Computed values

r2SCAN+rVV10 gives Bi2Te2Se on GaS an interfacial dipole shift of 0.032 eV. r2SCAN with HSE06 band edges gives the F<sub>O</sub> defect in B-niobium pentoxide (space group C2/c) (site 8f at 0.11 0.45 0.97, in the growth that favours it most) (remark: further charges may be stable) a formation energy E<sub>f</sub> of the defect with charge +1 for a Fermi level at the top of the valence band of -3.27 eV and a formation energy E<sub>f</sub> of the defect with charge 0 for a Fermi level at the top of the valence band of 0.39 eV. r2SCAN+U predicts that RbMo(SO4)2 (space group P-3) (at 300 K) has a phonon thermal conductivity along the a axis of 1.9 W/(m K), a lattice thermal conductivity along the b axis of 1.9 W/(m K) and a lattice thermal conductivity along the c axis of 0.66 W/(m K). r2SCAN with HSE06 band edges predicts that the Sc<sub>Hf</sub> defect in RbHfF<sub>5</sub> (rubidium hafnium fluoride) (space group Cmce) (in the growth that favours it most) has a formation energy E<sub>f</sub> of the defect with charge 0 for a Fermi level at the top of the valence band of 1.85 eV and a formation energy E<sub>f</sub> of the defect with charge -1 for a Fermi level at the top of the valence band of 3.64 eV. r2SCAN + spin-orbit coupling predicts that YCrBr<sub>6</sub> (yttrium chromium bromide) (space group C2) has a magnetocrystalline anisotropy constant of 0.0081 MJ/m³. r2SCAN meta-GGA gives a-Ta<sub>62</sub>B<sub>26</sub>N<sub>6</sub>Nb<sub>6</sub> (remark: a learned potential made the glass) an elastic modulus of 215.570 GPa. r2SCAN+rVV10 shifted to the HSE06 gap predicts that C38H38O2 (space group P-1) has an optical absorption coefficient for vertical transitions at a wavelength of 589 nm of 6.8 per μm and an ideal PCE at 0.5 μm absorber thickness (direct transitions only) of 22.6 %. r2SCAN meta-GGA gives SrLaIr2Ga2 (space group P-3m1) a zz component of the Ir electric-field-gradient tensor in its principal axis system of 22.1 ×10²¹ V/m², an Ir quadrupolar asymmetry parameter η<sub>Q</sub> of 0.00, an absolute value of the nuclear quadrupole coupling constant of iridium of 436 MHz and a highest Ir NQR frequency of 218 MHz. r2SCAN meta-GGA gives Zn3Se2S (space group Cc) a hole-polaron mass m<sub>pol</sub> of 0.80 mₑ. r2SCAN + spin-orbit coupling predicts that holes in BaSrGe (barium strontium germanide) (space group Pnma) (remark: The undoped crystal's own electrons and holes change the coefficient by 10 μV/K or more up to 10¹⁸ per cm³ at 300 K, up to 10¹⁹ at 600 K and up to 10²⁰ at 900 K, and the second set's often at heavier doping and lower temperature too. Those values, of which some even have their sign reversed, hang on the gap, and on giving electrons and holes the same relaxation time. r2SCAN usually makes a gap too narrow. HSE06 gives these bands a gap of 0.36 eV) has an absolute Seebeck coefficient S(T = 600 K) at doping level N = 1e+21 cm⁻³ of 67 uV/K. r2SCAN + spin-orbit coupling predicts that the Cr-Pt-Cu compound CrPt<sub>2</sub>Cu (space group P4/mmm) has a magnetocrystalline anisotropy constant of -10.8 MJ/m³ and a magnetic anisotropy energy (MAE) of -3.8 meV per magnetic atom. r2SCAN meta-GGA predicts that the La-Co-Ga compound La<sub>3</sub>CoGa<sub>2</sub> (space group C2/c) has a number of electrons in occupied 5d states per La atom of 2.2, a DOS-weighted average of E − E<sub>F</sub> over occupied La 5d states of -1.65 eV, a number of electrons in occupied 4f states per La atom of 0.2, a DOS-weighted average of E − E<sub>F</sub> over occupied La 4f states of -1.31 eV, a number of electrons in occupied 3d states per Co atom of 7.9 and a DOS-weighted average of E − E<sub>F</sub> over occupied Co 3d states of -1.69 eV. r2SCAN + spin-orbit coupling gives Ba3CeFe2O8 (space group P-3m1) a magnetocrystalline anisotropy constant of 0.18 MJ/m³ and a magnetic anisotropy energy (MAE) of 0.14 meV per magnetic atom. r2SCAN + spin-orbit coupling gives La2NiN3 (space group Immm) a magnetocrystalline anisotropy constant of 0.11 MJ/m³ and a magnetic anisotropy energy (MAE) of 0.063 meV per magnetic atom. r2SCAN meta-GGA predicts that LaOsGe<sub>3</sub> (lanthanum osmium germanide) (space group I4mm) has a zz component of the Os electric-field-gradient tensor in its principal axis system of -3.83 ×10²¹ V/m² and an Os quadrupolar asymmetry parameter η<sub>Q</sub> of 0.00. r2SCAN+rVV10 gives Ba8N2S (space group C2/m) a total DOS at the Fermi energy of 0.18 per eV per atom and a band-structure Sommerfeld coefficient γ<sub>band</sub> of 4.7 mJ/(mol K²). r2SCAN meta-GGA predicts that Cr<sub>2</sub>GeVS<sub>6</sub> (space group R3) has a Weiss temperature θ<sub>W</sub> of -46 K. r2SCAN + spin-orbit coupling gives the Zr-Ta-Co compound Zr<sub>3</sub>TaCo<sub>8</sub> (space group R3m) a magnetocrystalline anisotropy constant of -0.15 MJ/m³ and a magnetic anisotropy energy (MAE) of -0.020 meV per magnetic atom. r2SCAN meta-GGA predicts that AlSiP<sub>3</sub> (space group Pnma) has a hole-polaron mass m<sub>pol</sub> of 0.49 mₑ. r2SCAN meta-GGA gives AgMnIn<sub>4</sub>S<sub>8</sub> (silver manganese indium sulfide) (space group R3m) a u<sub>rms</sub>,∥c(S, 298 K) of 0.106 Å and an rms vibrational amplitude of sulfur in a direction perpendicular to c at 298 K of 0.108 Å. r2SCAN meta-GGA gives the Sr-In compound Sr<sub>5</sub>In<sub>3</sub> (space group I4/mcm) an absorption cross section per unit volume of a small sphere in water from 400 to 700 nm of 39 μm²/μm³ and an absorption cross section per unit volume of a small sphere in water from 700 to 1350 nm of 7.8 μm²/μm³. r2SCAN + spin-orbit coupling gives the Co-Zn compound Co<sub>4</sub>Zn<sub>3</sub> (space group I4/mmm) a magnetocrystalline anisotropy constant of 0.68 MJ/m³, a magnetic anisotropy energy (MAE) of 0.088 meV per magnetic atom, an anisotropy field of 1.8 T, a κ (magnetic hardness) of 0.99 and an upper limit of the energy product of 173 kJ/m³. r2SCAN shifted to the HSE06 gap gives Ba<sub>2</sub>Ag<sub>2</sub>CoO<sub>2</sub>Se<sub>2</sub> (space group I4/mmm) a theoretical energy difference ΔE (absorption onset minus band gap) of 0.05 eV, an absorption threshold for vertical transitions at α = 10 μm⁻¹ of 2.99 eV, an optical absorption coefficient for vertical transitions at a wavelength of 589 nm of 1.8 per μm and an ideal PCE at 0.5 μm absorber thickness (direct transitions only) of 21.1 %. r2SCAN meta-GGA predicts that the 189Os Mössbauer spectrum of LiOsF6 (space group R-3) has a quadrupolar coupling constant at the Os nucleus of -0.67 mm/s, a zz component of the Os electric-field-gradient tensor in its principal axis system of -0.94 ×10²¹ V/m² and an Os quadrupolar asymmetry parameter η<sub>Q</sub> of 0.06. HSE06 hybrid DFT predicts that the As<sub>Si</sub> defect in 4H-silicon carbide (site 2a at 0 0 0) (remark: further charges may be stable) has a (+1/0) charge transition level above the VBM of 3.09 eV. As measured, SiC (4H, P63mc) has a defect level below the conduction band of 67 meV (for As, donor, hexagonal site, Hall effect). r2SCAN with HSE06 band edges predicts that the C<sub>O</sub> defect in Pb<sub>4</sub>O(BO<sub>3</sub>)(PO<sub>4</sub>) (space group P2<sub>1</sub>/c) (site 4e at 0.21 0.72 0.16, in the growth that favours it most) has a formation energy E<sub>f</sub> of the defect with charge +4 for a Fermi level at the top of the valence band of -2.24 eV and a formation energy E<sub>f</sub> of the defect with charge +3 for a Fermi level at the top of the valence band of -0.44 eV. r2SCAN+rVV10 and r2SCAN gives MgGa<sub>2</sub>TeSe<sub>3</sub> (space group P1) a hole-polaron mass m<sub>pol</sub> of 0.84 mₑ. r2SCAN + spin-orbit coupling predicts that holes in Ba(BF<sub>4</sub>)(PF<sub>6</sub>) (space group P-62m) (remark: The holes are so heavy that they may hop rather than move in bands, which the calculation assumes) has a peak thermoelectric power factor per relaxation time at 300 K of 2.4 ×10¹⁰ W/(m K² s). r2SCAN meta-GGA gives BaSi on In2AsP(001) an areal energy density of the interface of -0.66 J m⁻². r2SCAN with HSE06 band edges gives the Ca<sub>i</sub> defect in dolomite (calcium magnesium carbonate) (in the growth that favours it most) (remark: further charges may be stable) a formation energy for E<sub>F</sub> in the middle of the band gap of 5.13 eV. r2SCAN with HSE06 band edges gives Nb on Zr's site in Hf7ZrO16 (space group P-1) a (+1/0) charge transition level above the VBM of 3.82 eV, a (+1/0) charge transition level below the CBM of 1.76 eV and a (0/-1) charge transition level below the CBM of 1.12 eV. r2SCAN + spin-orbit coupling predicts that L10 MnPd (space group P4/mmm) has a magnetocrystalline anisotropy constant of -0.29 MJ/m³ and a magnetic anisotropy energy (MAE) of -0.053 meV per magnetic atom.